Simulation summary

titanium gold carbide Ti3AuC (space group Pm-3m); DFT (PBE); Poisson's ratio (Hill average) 0.233; longitudinal speed of sound in a polycrystal 6.315 km/s; transverse speed of sound in a polycrystal 3.726 km/s; elastic Debye temperature 502.7 K
cubic BaTiO3 (space group Pm-3m), started as Pmmm; rigid-ion Morse (force field); Poisson's ratio (Hill average) 0.272; longitudinal speed of sound in a polycrystal 6.808 km/s; transverse speed of sound in a polycrystal 3.812 km/s; elastic Debye temperature 539.7 K [expt.: BaTiO3 (P4mm): longitudinal speed of sound = 5.65 km/s (293 K, sample density 5.5 g/cm3), transverse speed of sound = 3.16 km/s (ceramic, poled, 90° cut to poling axis); BaTiO3 (tetragonal, P4mm): Poisson's ratio = 0.332 (polycrystal, 293 K)]